Computed values

Q: What does r²SCAN+rVV10//rev-vdW-DF2 give for the reaction Ni(dmap)2* → Ni(CH3N(CH3)CH2C(CH3)O)(dmap)* + H* on Ni/Si-terminated NiSi(111) precovered with 2.6 H per nm² (1.54 nm² cell, dmap: 1-dimethylamino-2-propoxide) (remark: the same calculation in rev-vdW-DF2 missed its lab check on clean surfaces' barriers; the layer rearranges into a higher form than its reference, and a lower one may exist)?
A: The Ea from the adsorbed reactant is 1.87 eV and the transition-state energy relative to the gas-phase reactant is -2.41 eV.

Q: What does RPBE//rev-vdW-DF2 give for the reaction MoO2(acac)2* → MoO2(CH3C(O)CC(CH3)O)(acac)* + H* on Mo(110) precovered with 1.7 acac per nm² (1.75 nm² cell, acac: acetylacetonate) (remark: the barrier may be too high, as the path starts above the reactants' lowest state; the layer rearranges into a higher form than its reference, and a lower one may exist; the search may have missed a lower arrangement of the layer)?
A: The Ea from the adsorbed reactant is 0.97 eV, the transition-state energy relative to the gas-phase reactant is -0.24 eV and the TS energy shift, covered minus clean surface, gas-referenced is 1.80 eV.

Q: What does HSE06 on r²SCAN geometries give for a Ga atom (bonded to 5 O; 3.93 Å from the defect) at an O vacancy (charge +2; the missing O was bonded to 2 Ga and 1 Zn; nearest metals Ga at 1.7 Å, Ga at 2.3 Å, Zn at 2.5 Å, Ga at 3.4 Å and Zn at 3.7 Å) in amorphous indium gallium zinc oxide with an atomic ratio of In:Ga:Zn = 2:3:1 (remark: such values missed their lab check; a learned potential made the glass; includes a lasting rearrangement of the glass)?
A: The gallium-71 quadrupolar coupling C_Q is -7.7 MHz.

Q: What does DFT-PBEsol give for grain boundary diffusion of Mn along the Σ5 (310)[001] symmetric tilt grain boundary in fcc Ir (remark: the same calculation in r2SCAN missed its lab check)?
A: The energy barrier for Mn interstitial or interstitialcy migration along [1-30] is 1.54 eV.

Q: What does r²SCAN+rVV10 with HSE06 band edges give for Sn on Se's site in alpha-GeSe (Pnma) (remark: a further charge may be stable; a charge may not be stable)?
A: The most positive stable charge is 4 e.

Task: estimate the TASK on r²SCAN geometries result for InGaZnO4 (R3m) with Si on 4% of the Ga sites (4.9×10²⁰ cm⁻³) (crystal with Ga and Zn in separate layers, periodic array of neutral dopants, at the undoped r2SCAN lattice, no spin-orbit coupling) (remark: not checked against measurements).
Answer: ratio of free-electron concentration to dopant concentration 1

Task: estimate the DFT-r2SCAN result for a Ga atom (bonded to 4 O; to 5 O without the defect; 3.99 Å from the defect) at an O vacancy (charge +2; the missing O was bonded to 2 Ga and 1 Zn; nearest metals Ga at 1.6 Å, Ga at 2.4 Å, Zn at 2.8 Å, Ga at 3.4 Å and Ga at 3.6 Å) in non-crystalline Ga-Zn oxide of metal composition Ga:Zn = 5:1 (remark: such values missed their lab check; a learned potential made the glass).
Answer: gallium-71 quadrupolar coupling C_Q 32.1 MHz and EFG asymmetry parameter η 0.71

Q: What does ωB97M-V//ωB97X-D3(BJ) give for the breakup of free Ru(CO)4(PH3)⁻ (a cluster of weakly interacting fragments) into the Ru(CO)3(PH3)⁻ anion and neutral CO (remark: not checked against measurements)?
A: The dissociation energy (T = 0 K) is 0.62 eV.

Task: estimate the RPBE on rescaled r²SCAN geometries result for a free-standing 0.68 nm thick (112) film of NbAs (I41md) (6 atomic layers, unlike faces with the top one Nb-terminated, with 3.2 O atoms/nm² adsorbed in an ordered layer on the top face, 300 K, current along [1-10]) (remark: not checked against measurements; functionals differ widely on its moments; another spin state competes; for the clean film: very sensitive to the Fermi level).
Answer: ballistic conductance relative to the clean film along the same crystal direction 1.95

Task: estimate the DFT-r2SCAN result for an In atom (bonded to 6 O; 3.53 Å from the defect) at an O vacancy with one H 2.1 Å away (charge -1; as H on metal; the missing O was bonded to 2 Ga and 1 Zn; the metals nearest to the vacant site are Ga at 1.4 Å, Ga at 1.4 Å, Zn at 2.1 Å, In at 3.1 Å and Zn at 3.1 Å) in amorphous indium gallium zinc oxide with an atomic ratio of In:Ga:Zn = 1:1:2 (remark: such values missed their lab check, which had only other elements; a learned potential made the glass; metals trap two of the electrons, and in HSE06 such forms are almost never as stable as charge +1).
Answer: C_Q(¹¹⁵In) 186 MHz and EFG asymmetry parameter η 0.25

Q: What does r²SCAN-D4//ωB97X-D3(BJ) give for an intermediate of the gas-phase ligand exchange Pt(CH3)2(cod) + GeH4 → PtH(CH3)(cod) + GeH3CH3 (singlet, whose only reacting bonds are the old Pt-C and the new Pt-H; cod: 1,5-cyclooctadiene) (remark: not checked against measurements)?
A: The enthalpy relative to the separated reactants at 298 K is 15.8 kJ/mol.

Q: What does DFT-PBEsol give for the band of the bend of OH bonded to two Hf (mixed with the Hf-O stretch of OH bonded to two Hf; the 3rd highest in wavenumber of 3 such; one mode per cell) at the reacting site after the step O-H* + O-MoO2Cl* → (O)2MoO2* + HCl (earlier: MoO2Cl2 binds at O-H and loses Cl as HCl) on OH-terminated monoclinic HfO2(001) (7.6 bridging OH nm⁻²) (1.1 nm² surface cell) (remark: not checked against measurements; the product may have lower forms; less sure, as it couples to atoms that were held; rough, from few k-points)?
A: The IIR per cell (in-plane, x + y) is 240 km/mol.

Task: estimate the HSE06-D3(BJ)//r²SCAN+rVV10 result for a neutral N atom on Si's site in H-passivated Si(001)-(2×1) with +3.0% biaxial in-plane strain (2.51 nm² supercell) (remark: r2SCAN+rVV10 missed its lab check).
Answer: segregation energy from the ninth atomic layer to the top atomic layer, with that site's H released to the gas as ½ H2, negative if favourable -1.24 eV

Task: estimate the dielectric-dependent r²SCAN hybrid on r²SCAN geometries result for C_Ga at the Ga core of the Frank partial bounding an intrinsic stacking fault in GaAs (gallium arsenide) (No. 216) (partial with b = 1/3⟨111⟩ bounding a (111) stacking fault, ξ ∥ ⟨110⟩, lowest-energy core of those found, 1 defect per 16.0 Å of line length) (remark: the same calculation in r2SCAN missed its lab check in Si; includes the potential of a charged line, which depends on the cell).
Answer: segregation energy from the bulk (charge state +1) to the dislocation core (charge state -1), Fermi level at mid-gap, sign chosen so that positive means attraction 1.94 eV

Q: What does r²SCAN on HSE06 geometries give for a mercury dopant on a germanium site in rutile germanium dioxide (No. 136) (charge +1, spin 1/2, about D2h symmetry, nucleus: O with 3 Ge at 1.86 to 1.89 Å, 4.38 Å from the atom with the most spin, mean of 2 alike) (remark: in a test radical the isotropic part was over 25% off the all-electron value)?
A: The isotropic part of the ¹⁷O hyperfine tensor is -17.0 MHz and the axial component of the ¹⁷O hyperfine tensor, (A∥ − A_iso)/2 is -7.45 MHz.

Q: What does ωB97M-V/SMD//B3LYP-D4 with no outer waters give for the aqueous [Mn(C5H7O2)(H2O)4]²⁺ ion (octahedral, quintet, ligand bound by 2 carbonyl O; ligand, in any protonation state: acetylacetonate)?
A: The Wiberg bond index between Mn and the ligand's carbonyl O is 0.51, the lowest Mn–H2O bond order (Wiberg) is 0.16 and the maximum Mn–OH₂ Wiberg bond index is 0.28.